Computed values

## GaAs1−xPx (x = 0.4375)/AlxGa1−xP (x = 0.375) heterojunction grown on GaP(001)
HSE06 with spin–orbit coupling results
conduction-band offset (Al0.375Ga0.625P minus GaAs0.5625P0.4375): -0.211 eV
valence-band offset (GaAs0.5625P0.4375 minus Al0.375Ga0.625P): 0.662 eV
calculated energy gap of GaAs0.5625P0.4375: 1.764 eV
calculated energy gap of Al0.375Ga0.625P: 2.215 eV